DFT results

Calculations on wurtzite-structure AlN containing 12.5 at.% gallium and 12.5 at.% yttrium relative to total cations (zero stress, single Al$_{36}$Ga$_{6}$Y$_{6}$N$_{48}$ SQS, monodomain state) with r2SCAN+rVV10 (remark: not checked against measurements) yield an elastic constant C11 of 327 GPa, an elastic constant C12 of 138 GPa, an elastic constant C13 of 119 GPa, an elastic constant C33 of 306 GPa and an elastic constant C44 of 95 GPa.
With r2SCAN+rVV10, we obtain for Hf$_{0.5}$Zr$_{0.5}$O$_{2}$ (polar orthorhombic Pca2₁) doped with B on 6.25% of the cation sublattice and charge-balanced by vacancies on 1.56% of O sites (fully relaxed (zero stress), one Hf$_{15}$Zr$_{15}$B$_{2}$O$_{63}$ SQS realization, single ferroelectric domain, Voigt axes 1 ∥ long lattice vector and 3 ∥ P counted from fluorite) (remark: not checked against measurements) an elastic constant C11 of 341 GPa, an elastic constant C22 of 365 GPa, an elastic constant C33 of 377 GPa, an elastic constant C23 of 123 GPa, an elastic constant C13 of 112 GPa and an elastic constant C12 of 127 GPa.
Calculations on wurtzite-structure GaN containing 8.33 at.% calcium and 8.33 at.% tin relative to total cations (zero stress, single Ga$_{40}$Ca$_{4}$Sn$_{4}$N$_{48}$ SQS, monodomain state) with r2SCAN (remark: not checked against measurements) yield an elastic constant C11 of 304 GPa, an elastic constant C12 of 122 GPa, an elastic constant C13 of 99 GPa, an elastic constant C33 of 314 GPa and an elastic constant C44 of 81 GPa.
Calculations on wurtzite-structure AlN containing 12.5 at.% magnesium and 4.17 at.% molybdenum relative to total cations (zero stress, single Al$_{40}$Mg$_{6}$Mo$_{2}$N$_{48}$ SQS, monodomain state) with r2SCAN+rVV10 (remark: not checked against measurements) yield an elastic constant C11 of 355 GPa, an elastic constant C12 of 135 GPa, an elastic constant C13 of 110 GPa, an elastic constant C33 of 293 GPa and an elastic constant C44 of 108 GPa.